First-principles data

r²SCAN predicts that Zn5S3Te2 (100) in C2 (17.8 Å film) has an electron affinity (EA) of 4.07 eV.